Calculated properties

compound; space group; functional; remark; result
rhombohedral NaNbO2; R3m, rhombohedral; DFT (r2SCAN); -; "average high-frequency dielectric constant 7.663; n∞ (orientational average) 2.768"
RbNa4AuP2; R-3m; DFT (PBEsol); doubtful; "average high-frequency dielectric constant 6.336; n∞ (orientational average) 2.517"
tetragonal Pb2Ag2SeTeF2; P4mm, tetragonal; DFT (PBEsol); doubtful; "average high-frequency dielectric constant 11.38; n∞ (orientational average) 3.373"
orthorhombic CaYAuTe3; Cmcm, orthorhombic; DFT (r2SCAN); doubtful; "average high-frequency dielectric constant 9.574; n∞ (orientational average) 3.094"
trigonal Mg3Zn3Se5Te; P3m1, trigonal; DFT (PBEsol); doubtful; "average high-frequency dielectric constant 6.247; n∞ (orientational average) 2.499"
cubic NaAg3HfS4; P-43m, cubic; DFT (PBEsol); -; "average high-frequency dielectric constant 5.263; n∞ (orientational average) 2.294; extraordinary minus ordinary refractive index 0.000"
NaLi2BrI2; I4/mmm; r2SCAN+D3(BJ); -; "average high-frequency dielectric constant 3.410; n∞ (orientational average) 1.847; extraordinary minus ordinary refractive index -0.022"
tetragonal HfThI8; I-4m2, tetragonal; DFT (PBEsol); -; "average high-frequency dielectric constant 6.909; n∞ (orientational average) 2.629"
tetragonal Cs2AlH5; P4/mmm, tetragonal; HLE16; -; "average high-frequency dielectric constant 2.676; n∞ (orientational average) 1.636; extraordinary minus ordinary refractive index 0.124"
orthorhombic HfPbGe2O8; Cmmm, orthorhombic; DFT (PBEsol); doubtful; "average high-frequency dielectric constant 5.544; n∞ (orientational average) 2.355"
tetragonal HfSnO4; I-4m2, tetragonal; DFT (PBEsol); -; "average high-frequency dielectric constant 4.178; n∞ (orientational average) 2.044; extraordinary minus ordinary refractive index 0.013"
monoclinic calcium pyrotantalate; C2/m, monoclinic; HLE16; -; "average high-frequency dielectric constant 3.103; n∞ (orientational average) 1.761"